Calculated properties

At the r2SCAN+rVV10 level, La6P2NSe3 (C2/m) shows a reflectance at 450 nm of 26 %, a reflectance at 550 nm of 21 %, a reflectance at 633 nm of 13 % and a reflectance at 650 nm of 11 %.

According to r²SCAN, the iridium palladium antimonide IrPdSb4 (P21/c) has a reflectance at 450 nm of 54 %, a reflectance at 550 nm of 57 %, a reflectance at 633 nm of 56 % and a reflectance at 650 nm of 55 %.

At the r²SCAN level, the La-Cu-Al compound La2Cu2Al3 (C2/m) shows a reflectance at 450 nm of 59 %, a reflectance at 550 nm of 59 %, a reflectance at 633 nm of 57 % and a reflectance at 650 nm of 56 %.

According to r²SCAN, the Ca-Ag-In compound Ca12Ag6In (Im-3) has a reflectance at 450 nm of 59 %, a reflectance at 550 nm of 65 %, a reflectance at 633 nm of 65 % and a reflectance at 650 nm of 65 %.